SnRaLiNaSe4 (I-4, no. 82), -1.6% biaxial strain in the (001) plane; DFT (r2SCAN); median energy of the optical transitions: 5.796 eV; energy relative to the unstrained cell: 3.032 meV/atom; mean in-plane stress, positive in tension: -1.063 GPa
CdPb3Se4 (P4/mmm, no. 123), +2% biaxial strain in the (100) plane; DFT-LDA; energy relative to the unstrained cell: 6.465 meV/atom; mean in-plane stress, positive in tension: 1.974 GPa